Si(001)-(2×1)-H surface, reaction H* + H* → H2(g) (recombinative desorption) at neighbouring atoms of two dimers in one row (Si-H and C-H), lateral cell area of 2.36 nm² | transition-state theory on HSE06-D3(BJ)//r2SCAN+rVV10 (remark: r2SCAN+rVV10 missed its lab check on barriers) | log₁₀ of the first-order rate constant for barrier crossing at 400 °C, in s⁻¹: -9.4 | log₁₀ of the first-order rate constant for barrier crossing at 600 °C, in s⁻¹: -4.1 | log₁₀ of the first-order rate constant for barrier crossing at 800 °C, in s⁻¹: -0.8 | log₁₀ of the first-order rate constant for barrier crossing at 1000 °C, in s⁻¹: 1.5
short-circuited metal-insulator-metal stack of Ru(0001), monoclinic P21/c Hf$_{0.5}$Zr$_{0.5}$O$_{2}$(001) and Ru(0001), 8 cation planes thick, ordered alloy, clamped to the polar phase's lattice, twofold axis a along the polar phase's long axis, hcp Ru strained to fit the film, abrupt single-domain model | LDA on r2SCAN+rVV10 geometries (remark: the same calculation in HSE06 missed its lab check; the electrode is strained by up to 5.9%) | electron barrier height averaged over both interfaces: 0.98 eV | mean Schottky barrier for holes at the two interfaces: 2.75 eV
gas-phase reaction Nb(NtBu)(NEt2)3 → Nb(NtBu)(NEt2)2 + NEt2 | a collision-limit estimate on ωB97M-V//PBE0-D3(BJ) (remark: not checked against measurements) | log10(k∞,max/s⁻¹) at 200 °C: -17.1 | log10(k∞,max/s⁻¹) at 300 °C: -10.4 | log10(k∞,max/s⁻¹) at 400 °C: -5.8
beta-Ga$_{2}$O$_{3}$, iron at an interstitial site (Fe$_\text{i}$), +1 charge state with 3 unpaired e⁻ | DFT-HSE06 | distance between Fe and its nearest O neighbour: 1.82 Å | Fe–O distance to the 2nd nearest O atom: 2.00 Å | Fe–O distance (3rd nearest O atom): 2.02 Å | distance between Fe and its nearest Ga neighbour: 2.35 Å
Mo (Im-3m), bound vacancy–argon pair, Ar atmosphere, P = 1 bar, vacancy fraction at its equilibrium value, no compounds assumed to form | PBEsol on rescaled r2SCAN geometries (remark: not checked against measurements) | log10 of the argon solubility (atoms per host atom) at 100 °C: -111.2 | log10 of the argon solubility (atoms per host atom) at 400 °C: -64.4 | log10 of the argon solubility (atoms per host atom) at 800 °C: -42.6
hydroxylated monoclinic-phase HfO$_{2}$ (-111), OH site density 2.3 per nm² terminal plus 2.3 per nm² bridging, reaction O-H* + AlMe3 → O-AlMe2* + CH4 (first ligand exchange), lateral cell area of 1.31 nm² | r2SCAN+rVV10 (remark: this method missed its lab check on barriers) | transition-state energy relative to the adsorbed state: 0.58 eV | energy of the transition state above the separated reactants: -1.59 eV | activation energy of the reverse reaction starting from the adsorbed products: 1.73 eV
Ru (P6$_{3}$/mmc), exchange of a solute V atom with a neighboring Ru vacancy, 2.7 Å hop along (1, 1, 0) in fractional coordinates | PBEsol + a wind-force scattering model (remark: the same calculation in r2SCAN missed its lab check; its sign is often wrong in transition metals) | electromigration wind-force coefficient K, Z*$_{wind}$ × ρ, with j parallel to the jump vector (negative = force in the direction of electron flow): 128 micro-ohm cm
Ti(NH$_{3}$)Br$_{4}$(a) → Ti(NH$_{3}$)Br$_{3}$(a) + Br(a) on TiN(100)-N/Ti | r2SCAN+rVV10//rev-vdW-DF2 (remark: this method puts whole depositions too far uphill) | ΔE$_{rxn}$ (species adsorbed separately): 0.49 eV
conversion of [Sn(OH)$_{6}$]²⁻ and C$_{2}$H$_{4}$O$_{2}$ to [Sn(C$_{2}$H$_{3}$O$_{2}$)(OH)$_{5}$]²⁻ and H$_{2}$O in the aqueous phase, ligand, in any protonation state: acetate | r2SCAN-D4/SMD//B3LYP-D4 with 12 explicit outer waters (remark: not checked against measurements, and ωB97M-V/SMD's mean absolute error on binding constants is 1.8 log units) | log K at 25 °C: 4.0
TiB2 (P6/mmm), slip by 1/3[11-2-3] on (01-11), between atomic planes 1.35 Å apart | PBEsol on r2SCAN geometries (remark: not checked against measurements) | unstable stacking fault energy γ$_{usf}$ with relaxation only normal to the slip plane: 4441 mJ/m²
gas-phase dissociative electron attachment e⁻ + CuF(vtms) → Cu(vtms)⁻ (as loosely held pieces) + F, vtms: vinyltrimethylsilane | r2SCAN-D4//ωB97X-D3(BJ) (remark: not checked against measurements) | thermodynamic threshold (T = 0 K): 5.09 eV
TiO$_{2}$ in its anatase form, film with -3% equibiaxial strain in the (112) plane, C2/c symmetry, undistorted anatase axes ordered a ≤ b | r2SCAN+rVV10 (remark: not checked against measurements) | lattice parameter a: 3.758 Å | cell parameter along the b axis: 3.758 Å | c-axis length: 9.387 Å | V$_{cell}$/Z: 33.05 Å3 | maximum deviation from 90° of the angles between lattice vectors: 2.9 degrees
gas-phase reaction ZnMe(OMe) → ZnHMe + HCHO | r2SCAN-D4//PBE0-D3(BJ) (remark: not checked against measurements) | ΔH(298 K) of reaction: 131.6 kJ mol⁻¹
the gas-phase dissociative electron attachment e⁻ + Rh(EtCp)2 → Rh(EtCp) + EtCp⁻ | r2SCAN-D4//ωB97X-D3(BJ) (remark: not checked against measurements) | thermodynamic threshold (T = 0 K): 2.30 eV
cubic diamond (C), nitrogen–oxygen defect pair (NC–OC), lowest formation energy configuration for each q | DFT-r2SCAN | lowest eigenvalue of the elastic dipole tensor in charge state -1, with the Fermi level at the VBM (positive for lattice expansion): -8.1 eV | intermediate principal value of the elastic dipole tensor (positive = expansive) for charge state -1, Fermi level at the VBM: 18.9 eV | elastic dipole tensor, max. principal value (q = -1, E$_{F}$ at VBM, > 0 for expansion): 27.3 eV
a-InGaZnO$_{4}$ obtained at a quenching rate of 270 K ps⁻¹, Ga atom (bonded to 5 O; 3.47 Å from the defect) at an O vacancy (charge 0; the missing O was bonded to 2 In and 2 Zn; nearest metals Zn at 1.5 Å, Zn at 1.9 Å, In at 1.9 Å, In at 2.4 Å and Ga at 3.5 Å) | DFT-r2SCAN (remark: not checked against measurements; a learned potential made the glass; with the core hole its sign may differ) | ΔE$_{B}$(Ga 1s, initial state) with respect to the pristine-film Ga average: -0.14 eV | initial-state chemical shift of the Ga 1s XPS binding energy from the same atom's defect-free value: 0.13 eV